formula  system  theory  remark  result
(P, N) co-doped anatase TiO2 (1 P_Ti + 1 N_O in 16 f.u.)  most stable of the configurations tested, unstressed P1 structure, axes as in ideal anatase with a ≤ b, single-domain constant-strain values at 0 K  r²SCAN+rVV10 with PBEsol's Born charges and ε∞  this method missed its lab check; the cell is polar, so this may be a frozen ferroelectric's response  mean static permittivity 41.6; static permittivity along a 48.6; static permittivity along b 51.6; static permittivity along c 24.6
rock-salt MgO with 1 Ga for Mg and 1 Li for Mg in 16 formula units  lowest arrangement found, stress-free, space group I4/mmm, pseudocubic axes a ≤ b ≤ c, single domain at 0 K and fixed strain  LDA  the same calculation in r2SCAN+rVV10 missed its lab check; r2SCAN+rVV10 misses the rise in permittivity seen in real (Be,Mg)O films  mean static permittivity 10.3; static permittivity along a 10.4; static permittivity along b 10.4; static permittivity along c 10.2
monoclinic (P21/c) HfO2 with N on 3.12% of the anion sites and compensating vacancies on 1.56% of the O sites  clamped to the polar phase's (001) plane at -2% biaxial strain, in its own lowest orientation, Hf32O61N2 cell  r²SCAN+rVV10  not checked against measurements  mean static permittivity (at fixed strain) 16.5; static permittivity normal to the film (at fixed strain, with its long axis along the film's normal and its twofold axis in the film's plane) 14.7; mean optical permittivity 4.68; lowest principal static permittivity (at fixed strain) 14.2; middle principal static permittivity (at fixed strain) 17.4; highest principal static permittivity (at fixed strain) 17.8
Hf0.25Zr0.75O2 with the monoclinic P21/c structure, Ca acceptors on 6.25% of the cation sublattice, O-site vacancies (3.12%) providing charge compensation  no applied stress, one SQS realization with cell contents Zr23Hf7Ca2O62  LDA  -  mean static permittivity (at fixed strain) 18.4; lowest principal static permittivity (at fixed strain) 15.3; middle principal static permittivity (at fixed strain) 19.3; highest principal static permittivity (at fixed strain) 20.6